Within DFT-LDA, GaCl [C2/m] is found to have a cell volume per atom of 24.1 A^3/atom.